Computed values

An O atom (bonded to 3 In and 1 Zn; to 4 In and 1 Zn without the defect; 3.42 Å from the defect) at an O vacancy (charge +2; the missing O was bonded to 4 In; nearest metals In at 1.8 Å, In at 2.2 Å, In at 2.2 Å, In at 2.8 Å and In at 3.6 Å) in amorphous In-Ga-Zn-O (In:Ga:Zn = 5:1:6) was studied in r2SCAN (remark: not checked against measurements; a learned potential made the glass; includes a lasting rearrangement of the glass; without the cell's charged background, about 0.2 eV higher per unit of positive charge; with the core hole its sign may differ), where its initial-state O 1s binding-energy shift (relative to its element's mean in the defect-free film) equals 0.13 eV and its initial-state O 1s binding-energy shift (relative to the same atom without the defect) equals 0.09 eV. Within r2SCAN+rVV10, the band of the O-H stretch of OH bonded to Si (4 modes per cell) on hydroxylated (101) face of α-cristobalite SiO$_{2}$ with 4.9 OH nm⁻² present as single silanols (computational cell 1.6 nm² in area) (remark: such values missed their lab check in r2SCAN+rVV10) is found to have a harmonic wavenumber (intensity-weighted mean) of 3770 cm-1, an anharmonic wavenumber (Morse estimate) of 3579 cm-1 and a harmonic wavenumber with D in place of H of 2746 cm-1. Within transition-state theory on optB88-vdW//r2SCAN+rVV10, the reaction Ru(tmm)(CO)3 → Ru(tmm)(CO)2* + CO* (Ru(tmm)(CO)3 = tricarbonyl(trimethylenemethane)ruthenium) at a full inhibitor layer of benzotriazole (bound by benzotriazole → C6H5N3*; 1.9 per nm²) on bare Ru(0001) (1.57 nm² cell, gas at 10 Pa) (remark: not checked against measurements; from a constrained structure, not a true saddle; the inhibitors move aside, over an unknown barrier; with estimated vibrations) is found to have a log10 of the net rate per site in s⁻¹, ignoring competing reactions (150 °C) of 4.2, a log10 of the net rate per site in s⁻¹, ignoring competing reactions (250 °C) of 4.2 and a log10 of the net rate per site in s⁻¹, ignoring competing reactions (350 °C) of 4.1. An ordered alloy with Y substituting for 1 of 8 Al atoms in aluminum nitride [#186] (wurtzite, charge-neutral Al$_{7}$YN$_{8}$ supercell, space group P3m1) was studied in PBEsol, where its mean lattice constant a (of the host's cell) equals 3.204 Å and its mean lattice constant c (of the host's cell) equals 5.071 Å.